a-Ta2O5 with a surface OH coverage of 4.7 per nm², reaction O-H* + MoO2Cl2 → O-MoOCl2(OH)* at a full inhibitor layer of butylphosphonic acid (bound by BuPO3H2 + OH* → PC4H10O3* + H2O; 4.7 per nm²), less one molecule per cell,, 1.27 nm² periodic slab model; r2SCAN+rVV10 (remark: not checked against measurements; a surface atom is drawn up, over an unknown barrier; an unconfirmed saddle; one patch of a glass that a learned potential made; the reference layer relaxed to a lower form; the slab has a lower form); transition-state energy (relative to the separated reactants): 0.99 eV; activation barrier (from the adsorbed state): 2.21 eV; shift of the transition-state energy by the inhibitor (inhibited less uninhibited surface, each at its best site): 2.63 eV
bare Cu(111) surface, reaction Hf(NMe2)4 → C8H23HfN4* + H* (by C-H scission; Hf(NMe2)4 = tetrakis(dimethylamido)hafnium) at a full inhibitor layer of thiophene (bound by thiophene → C4H3S* + ½ H2; 4.7 per nm²), 1.48 nm² periodic slab model; rev-vdW-DF2//r2SCAN+rVV10 (remark: not checked against measurements; an unconfirmed saddle; the inhibitors move aside, over an unknown barrier); transition-state energy (relative to the separated reactants): 1.49 eV; activation barrier (from the adsorbed state): 1.96 eV